Computed values

YCuAs2(100) (I4/mmm), 9.6 Å film
functional: DFT (r2SCAN)
density of states within about 0.2 eV of the Fermi level: 0.284 states/eV per atom